First-principles data

Crystal, Symmetry, Functional, Remark, Energy relative to the Imma phase [meV/atom]
CaHfO3, R-3, DFT (LDA), doubtful: it includes the strain energy of another functional's geometry, 10.59